First-principles data

crystal; space group; system; method; result
α-Al2O3; R-3c; Ca on Al's site next to N on O's site, charge -1, spin 1/2, about C1 symmetry, nucleus: Al with 5 O at 1.87 to 1.99 Å and 1 N at 1.90 Å, 1.9 Å from the atom with the most spin; DFT-HSE06; "²⁷Al quadrupolar coupling constant -5.03 MHz; electric field gradient asymmetry parameter 0.78; Voronoi atomic spin population ρ 0.002 electrons; s-projected spin magnetization within the atom's PAW sphere -0.003 electrons; local p-channel spin population (PAW-sphere projection) -0.004 electrons; integrated d spin density inside the atomic PAW sphere 0.002 electrons"
w-AlN; -; Zr_Al-Zr_Al associate, charge -1, spin 1/2, about Cs symmetry, nucleus: Al with 4 N at 1.87 to 1.89 Å, 2.82 Å from the atom with the most spin, mean of 2 alike; r2SCAN on HSE06 geometries; "²⁷Al quadrupolar coupling constant -3.27 MHz; Voronoi atomic spin population ρ 0.049 electrons"